Computed values

Task: estimate the DD-RSH-CAM result for BaMgSe2 (Cmcm).
Answer: calculated minimum direct band gap 3.570 eV

Task: estimate the LDA result for NaAg4Cl5 (I4/mmm) (+1.5% uniaxial strain along [001]).
Answer: calculated minimum direct band gap 2.088 eV